r2SCAN run on low-density amorphous InGaZnO4 (4.75 g/cm³), In atom (bonded to 4 O; 1.98 Å from the defect) at an O vacancy (charge +2; the missing O was bonded to 1 In and 2 Ga; nearest metals In at 2.0 Å, Ga at 2.7 Å, Ga at 3.0 Å, Ga at 3.2 Å and Ga at 3.7 Å) (remark: not checked against measurements; a learned potential made the glass; includes a lasting rearrangement of the glass; without the cell's charged background, about 0.2 eV higher per unit of positive charge; with the core hole its sign may differ) finished: initial-state In 1s binding-energy shift (relative to its element's mean in the defect-free film) = 0.57 eV, initial-state In 1s binding-energy shift (relative to the same atom without the defect) = 0.13 eV
r²SCAN+rVV10 run on α-cristobalite SiO2(101) terminated by 4.9 non-geminal single silanol groups per nm², reaction O-WF5* + NH3 → O-WF4(NH2)* + HF (co-reactant's ligand exchange; following O-H* + WF6 → O-WF5* + HF; the grafted W is bonded to one O of the surface), A = 1.63 nm² per surface cell (remark: not checked against measurements; other bonds change too) finished: reaction energy (from the separated reactants to the separated products) = 0.52 eV